First-principles data

[GGA-PBEsol] CdGe2Sn3Se6 in C2/m: volume = 24.1 Å³/atom
[DFT-LDA] CoAlSb in F-43m: volume = 16.0 Å³/atom